crystal & space group & method & remark & result \\
\hline
Cu3 Ta1 & P$\bar{6}$m2 & GGA-PBEsol & - & C13 111.0 GPa; C33 271.3 GPa; C44 55.42 GPa; orientationally averaged unscreened plasma frequency 6.245 eV; Drude ħω_p (ab-plane component) 6.699 eV; Drude plasma frequency for light polarized along c 5.221 eV \\
Ag2 Cu1 Zn1 & P4mm & HSE06 hybrid DFT & - & C13 94.14 GPa; C33 101.6 GPa; C44 60.88 GPa; Poisson's ratio (Voigt–Reuss–Hill average) 0.373; polycrystalline longitudinal sound velocity 3.792 km/s; transverse sound velocity v$_{t}$ of the polycrystalline aggregate 1.706 km/s \\
ZrSn2S2Se4 & P3m1 & HSE06+D3(BJ) & - & C13 15.29 GPa; C33 45.45 GPa; C44 13.74 GPa; Poisson's ratio (Voigt–Reuss–Hill average) 0.238 \\
In2AlP2As & P3m1 & N12 & - & C13 38.33 GPa; C33 138.7 GPa; C44 32.94 GPa; Poisson's ratio (Voigt–Reuss–Hill average) 0.277; empirical Vickers hardness estimate 5.680 GPa; polycrystalline longitudinal sound velocity 5.184 km/s \\
Mo1 S6 W1 & P4/n & GGA-PBEsol & doubtful: it relaxed to a cell whose proportions differ from the given one's by over 8% & C13 13.11 GPa; C33 13.01 GPa; C44 4.26 GPa; Poisson's ratio (Voigt–Reuss–Hill average) 0.229 \\
Nb1 Re1 S3 Se1 & P3m1 & r2SCAN+D3(BJ) & - & C13 2.66 GPa; C33 75.58 GPa; C44 15.28 GPa; largest atomic spin magnetic moment 0.442 μB; Poisson's ratio (Voigt–Reuss–Hill average) 0.292 \\
ZnTa2O6 & P42/mnm & GGA-PBEsol & - & C13 151.1 GPa; C33 379.8 GPa; C44 78.28 GPa; Poisson's ratio (Voigt–Reuss–Hill average) 0.314; polycrystalline longitudinal sound velocity 6.085 km/s; transverse sound velocity v$_{t}$ of the polycrystalline aggregate 3.168 km/s \\
Ag1 Sn1 Y2 & P4/mmm & GGA-PBEsol & - & C13 66.85 GPa; C33 86.26 GPa; C44 41.16 GPa; orientationally averaged unscreened plasma frequency 3.439 eV; Drude ħω_p (ab-plane component) 3.574 eV; Drude plasma frequency for light polarized along c 3.153 eV \\
Fr5HF4 & I4/m & GGA-PBEsol & - & C13 10.11 GPa; C33 40.76 GPa; C44 6.78 GPa; Poisson's ratio (Voigt–Reuss–Hill average) 0.299; polycrystalline longitudinal sound velocity 2.203 km/s; transverse sound velocity v$_{t}$ of the polycrystalline aggregate 1.179 km/s \\
F6 Pb1 Pt1 & R$\bar{3}$ & GGA-PBEsol & - & C13 11.49 GPa; C33 33.08 GPa; C44 19.76 GPa; Poisson's ratio (Voigt–Reuss–Hill average) 0.190; polycrystalline longitudinal sound velocity 1.901 km/s; transverse sound velocity v$_{t}$ of the polycrystalline aggregate 1.176 km/s \\
Hf1 In2 Tl1 & I$\bar{4}$m2 & HISS & - & C13 49.28 GPa; C33 139.1 GPa; C44 44.04 GPa; Poisson's ratio (Voigt–Reuss–Hill average) 0.270; polycrystalline longitudinal sound velocity 3.580 km/s; transverse sound velocity v$_{t}$ of the polycrystalline aggregate 2.011 km/s \\
Cs1 Na1 Se1 & P$\bar{6}$m2 & vdW-DF3-opt1 & - & C13 7.44 GPa; C33 27.61 GPa; C44 7.96 GPa; Poisson's ratio (Voigt–Reuss–Hill average) 0.279; polycrystalline longitudinal sound velocity 2.927 km/s; transverse sound velocity v$_{t}$ of the polycrystalline aggregate 1.619 km/s \\